Compound, Space group, System, Functional, Calculated lowest direct band-gap energy E_dir [eV]
BaO3Sn2(110) surface, "C2/c, #15", t_film = 10.0 Å, HISS+SOC, 2.041